Simulation summary

Q: What does PET-OMAD-S (machine-learned potential) give for orthorhombic AlIn3N2Sb2 (Pmm2)?
A: The formation energy per atom is 0.1 eV per atom.

Q: What does PBE+D3(BJ) give for rhombohedral ZnHgSSe (R3m)?
A: The formation energy per atom is -0.5 eV per atom.

Task: estimate the PBEsol result for In2AlGaAs2Bi2 (Pmm2) (1 + 1 superlattice).
Answer: formation energy per atom -0.1 eV per atom

Q: What does SevenNet-0 (machine-learned potential) give for a freestanding sheet of VS2 (remark: doubtful: it includes the strain energy of another functional's geometry)?
A: The formation energy per atom is -0.8 eV per atom.

Task: estimate the SCAN result for In3GaTeSeS2 (P3m1) (1 + 1 superlattice) (remark: doubtful: it includes the strain energy of another functional's geometry).
Answer: formation energy per atom -0.6 eV per atom

Q: What does optB88-vdW give for monoclinic VNbSc2Si4 (Pm) (1 + 1 superlattice)?
A: The formation energy per atom is -0.6 eV per atom.

Q: What does LDA give for monoclinic Ni2PtRuSi4 (Pm) (1 + 1 superlattice) (remark: doubtful: it includes the strain energy of another functional's geometry)?
A: The formation energy per atom is -0.6 eV per atom.

Q: What does revTPSS give for trigonal NiMnSeTe (P3m1) (remark: doubtful: it includes the strain energy of another functional's geometry)?
A: The formation energy per atom is -0.2 eV per atom.

Task: estimate the PET-MAD-S 1.6 (machine-learned potential) result for trigonal InAlTi4N2 (P-3m1) (2 + 2 superlattice).
Answer: formation energy per atom -1.3 eV per atom

Task: estimate the SevenNet-0 (machine-learned potential) result for monoclinic AgAuTa2Sc2 (Cm).
Answer: formation energy per atom -0.2 eV per atom

Q: What does r2SCAN give for monoclinic Al2ScYN4 (Cm)?
A: The formation energy per atom is -1.6 eV per atom.

Task: estimate the SCAN result for rock salt AlAs (Fm-3m) (remark: doubtful: it includes the strain energy of another functional's geometry).
Answer: formation energy per atom -0.2 eV per atom
As measured, AlAs (F-43m) has a formation enthalpy of -27.8 kcal/mol (298 K).

Q: What does PET-OMat-S (machine-learned potential) give for trigonal WMoSi2C4 (P3m1) (1 + 1 superlattice)?
A: The formation energy per atom is 0.3 eV per atom.

Task: estimate the PBE+D3(BJ) result for Zr2S2TeSe (P3m1).
Answer: formation energy per atom -1.4 eV per atom

Q: What does optB88-vdW give for a sheet of SnS2 (remark: doubtful: it includes the strain energy of another functional's geometry)?
A: The formation energy per atom is -0.4 eV per atom.

Task: estimate the PBE result for monoclinic Y2Ca2RbCsTe6 (C2/m) (2 + 2 superlattice).
Answer: formation energy per atom -1.3 eV per atom

Q: What does PBE give for orthorhombic ZnCd2S2Te (Imm2)?
A: The formation energy per atom is -0.6 eV per atom.

Task: estimate the r2SCAN+rVV10 result for monoclinic Sn3HfS8 (Cm) (remark: doubtful: it includes the strain energy of another functional's geometry).
Answer: formation energy per atom -0.9 eV per atom

Q: What does PBEsol give for Ti2NbVCr2N6 (P-3m1) (2 + 2 superlattice)?
A: The formation energy per atom is -1.2 eV per atom.

Task: estimate the PBE result for Sc2TaNbO8 (Cmmm) (2 + 2 superlattice).
Answer: formation energy per atom -3.1 eV per atom

Q: What does PET-OMat-S (machine-learned potential) give for rhombohedral Bi3Sn3Th2 (R-3m) (1 + 1 superlattice)?
A: The formation energy per atom is -0.4 eV per atom.

Task: estimate the PET-OMat-S (machine-learned potential) result for monoclinic InAg (C2/m).
Answer: formation energy per atom 0.0 eV per atom

Task: estimate the PBEsol result for AlZnFe2Co4 (P4/mmm) (1 + 1 superlattice).
Answer: formation energy per atom -0.2 eV per atom

Q: What does PBE give for monoclinic Cd2SSe (C2/m)?
A: The formation energy per atom is -0.5 eV per atom.